Ru(0001) with a quarter monolayer of atomic oxygen adsorbed at hcp hollows in a (2×2) arrangement, surface Ru atom (bonded to 9 Ru, and to As of the adsorbate; 1.2 Å below the adsorbate-free surface's top heavy atom) beside intact adsorbed AsH3, surface concentration Γ = 0.99 nm⁻² | r2SCAN on r2SCAN+rVV10 geometries (remark: at best metastable, as a reacted form is lower) | atoms-in-molecules (AIM) charge on Ru in the ground state -0.06 e | Bader charge on Ru in the core-hole state, including the charge of the hole -0.35 e